[r2SCAN with HSE06 band edges] CdCuAgSiS4 (space group I-4), Cd vacancy (V_Cd) (remark: further charges may be stable): unpaired electrons (charge 0) = 0.00, unpaired electrons (charge -1) = 1, unpaired electrons (charge -2) = 0.00
[r2SCAN with HSE06 band edges] Bi6ZnO15P2 (space group C2), Fe on the Zn site (Fe_Zn): unpaired electrons (charge +2) = 4, unpaired electrons (charge +1) = 5, unpaired electrons (charge 0) = 4, unpaired electrons (charge -1) = 3, unpaired electrons (charge -2) = 4
[r2SCAN with HSE06 band edges] delafossite CuLaO2 (space group R-3m), C on the O site (C_O): unpaired electrons (charge +4) = 0.00, unpaired electrons (charge +3) = 1, unpaired electrons (charge +2) = 0.00, unpaired electrons (charge 0) = 2, unpaired electrons (charge -1) = 1, unpaired electrons (charge -2) = 0.00
[r2SCAN with HSE06 band edges] NbBaSbO6 (space group P-31c), W on the Sb site (W_Sb) (remark: further charges may be stable): unpaired electrons (charge +1) = 0.00, unpaired electrons (charge 0) = 1
[r2SCAN with HSE06 band edges] SbO5As (space group P212121), native O interstitial (O_i) (remark: further charges may be stable): unpaired electrons (charge +2) = 2, unpaired electrons (charge 0) = 0.00, unpaired electrons (charge -2) = 0.00
[r2SCAN with HSE06 band edges] Ga2CuAsS2 (space group I-4m2), N on the S site (N_S) (remark: further charges may be stable): unpaired electrons (charge 0) = 1, unpaired electrons (charge -1) = 0.00
[r2SCAN+rVV10 with HSE06 band edges] C2H10As2N2O4 (space group C2/c), S on the O site (S_O), 8f site, fractional coordinates 0.2, 0.1, 0.2 (remark: further charges may be stable): unpaired electrons (charge +1) = 1, unpaired electrons (charge 0) = 0.00
[r2SCAN+rVV10 with HSE06 band edges] Cs3AsS4 (space group Pnma), Cl on the S site (Cl_S), 4c site (0.21, 0.25, 0.75): unpaired electrons (charge +1) = 0.00, unpaired electrons (charge 0) = 1, unpaired electrons (charge -1) = 0.00